Simulation summary

## Hf2CuZn in Fm-3m
r2SCAN meta-GGA results
Hf local moment: 0.25 μ_B
Cu local moment: 0.07 μ_B

## Sc$_2$ZrS$_3$ in P6$_3$/mmc, #194
r2SCAN meta-GGA results
incompressibility: 116 GPa

## Mn$_6$RhPt in P4/mmm, #123
r2SCAN meta-GGA results
unscreened Drude plasma frequency ħω_p: 3.68 eV
lowest plasmon energy ħω_pl: 10.84 eV
plasmonic quality factor −ε$_1$/ε$_2$ at 633 nm: 0.04
solar absorptance at zero transmittance: 42 %
daylight transmittance of a 10 nm film: 16 %
interband ε$_2$ averaged over 800–2500 nm: 25

## Sc$_2$CrRh$_9$ in P4/mmm, #123
r2SCAN meta-GGA results
mean Bader basin volume V$_{Bader}$ of Sc: 9.2 Å³
mean Bader basin volume V$_{Bader}$ of Cr: 9.6 Å³
mean Bader basin volume V$_{Bader}$ of Rh: 16.1 Å³

## Cs$_2$TlSc$_3$F$_{12}$ in R$\bar{3}$m, #166
r2SCAN meta-GGA results
calculated bandgap: 5.4 eV

## C$_{12}$H$_{44}$Cl$_6$N$_6$O$_4$ in P$\bar{1}$, #2
r2SCAN+rVV10 results
E$_f$: -0.5 eV/atom

## MnCo$_3$C in Pm$\bar{3}$m, #221
r2SCAN+SOC results
orbital moment of Mn for a-axis magnetisation: 0.007 μ_B
orbital moment of Co for a-axis magnetisation: 0.028 μ_B

## TaPd2Cu in Pmmn
r2SCAN meta-GGA results
mean atoms-in-molecules (AIM) charge on Ta: 1.52 e
mean atoms-in-molecules (AIM) charge on Pd: -0.69 e
mean atoms-in-molecules (AIM) charge on Cu: -0.14 e

## Mn$_3$N$_2$ in R$\bar{3}$c, #167
r2SCAN meta-GGA results
mean Bader basin volume V$_{Bader}$ of Mn: 10.6 Å³
mean Bader basin volume V$_{Bader}$ of N: 10.9 Å³

## RbTe2F9 in P-1
r2SCAN+rVV10 results
mean Bader basin volume V$_{Bader}$ of Rb: 24.5 Å³
mean Bader basin volume V$_{Bader}$ of Te: 15.9 Å³
mean Bader basin volume V$_{Bader}$ of F: 15.1 Å³

## PdGeSb in P21/c
r2SCAN meta-GGA results
number of electrons in occupied 4d states per Pd atom: 9.2
normalized first moment of the occupied Pd 4d projected density of states about E$_F$: -4.07 eV
number of electrons in occupied 4s states per Ge atom: 1.6
normalized first moment of the occupied Ge 4s projected density of states about E$_F$: -8.37 eV
number of electrons in occupied 4p states per Ge atom: 2.6
normalized first moment of the occupied Ge 4p projected density of states about E$_F$: -3.29 eV

## Pd$_2$PtGa in P4/mbm, #127
r2SCAN meta-GGA results
absolute value of eQV_zz/h at the gallium nucleus: 24.7 MHz
Ga NQR frequency ν$_{NQR}$ (highest line): 12.4 MHz

## Cr$_3$S$_4$ in Fd$\bar{3}$m, #227
r2SCAN meta-GGA results
CIELAB lightness L*: 61
a* coordinate in CIELAB color space: 1
color parameter b*: 12
chroma in the CIE L*a*b* colour space: 12

## Li$_2$CdGeO$_4$ in Pmn2$_1$, #31
HSE06 hybrid DFT results
calculated bandgap: 4.2 eV

## Ce$_2$ReC$_2$ in Pnma, #62
r2SCAN meta-GGA results
remark: metallic, and in good metals electrons carry most of the heat
K/μ: 1.78
longitudinal sound velocity: 4.49 km s⁻¹
transverse acoustic velocity: 2.55 km s⁻¹
mean sound speed: 2.83 km s⁻¹
Debye characteristic temperature: 325 K
minimum lattice thermal conductivity κ$_{min}$: 0.79 W/(m·K)

## CaBi$_2$O$_4$ in Pnma, #62
r2SCAN meta-GGA results
first-neighbor distance r(Bi–O): 2.13 Å
first-neighbor distance r(Ca–O): 2.42 Å

## Ca$_8$Pt$_2$Au$_3$ in Cmmm, #65
r2SCAN meta-GGA results
maximum ρλ over the transport axes: 32.8 ×10⁻¹⁶ Ω m²

## CaLaPtGe$_2$ in C2/m, #12
r2SCAN meta-GGA results
elastic stiffness C11: 104 GPa
elastic stiffness C12: 55.4 GPa
elastic stiffness C13: 45.4 GPa
elastic stiffness C22: 135 GPa
elastic stiffness C23: 64.3 GPa
elastic stiffness C33: 121 GPa

## RbBiMnSe$_3$ in P2$_1$/m, #11
r2SCAN+rVV10 results
magnitude of the spin contribution to the manganese magnetic moment in the presence of SOC: 4.15 μ_B

## Ca$_2$IrPt$_3$Ga$_4$ in P$\bar{4}$m2, #115
r2SCAN meta-GGA results
elastic stiffness C11: 157 GPa
elastic stiffness C12: 91.1 GPa
elastic stiffness C13: 110 GPa
elastic stiffness C33: 167 GPa
elastic stiffness C44: 34.2 GPa
elastic stiffness C66: 45.5 GPa

## orthorhombic Y2Mo3O12 in Pbcn
r2SCAN meta-GGA results
elastic stiffness C44: 25.2 GPa
elastic stiffness C55: 11.0 GPa
elastic stiffness C66: 11.7 GPa

## Y$_4$AuTeSe$_2$ in P2/m, #10
r2SCAN+rVV10 results
elastic stiffness C11: 111 GPa
elastic stiffness C12: 39.6 GPa
elastic stiffness C13: 58.4 GPa
elastic stiffness C22: 122 GPa
elastic stiffness C23: 59.5 GPa
elastic stiffness C33: 104 GPa

## CsRbMnCl$_4$ in P2$_1$/m, #11
r2SCAN+U+rVV10 results
average volume per atom: 32 Å3/atom

## Co$_5$Zn$_2$SiB$_2$ in P4/mbm, #127
r2SCAN meta-GGA results
real relative permittivity (n² − k²) at 633 nm: -1.6
ε″(633 nm): 17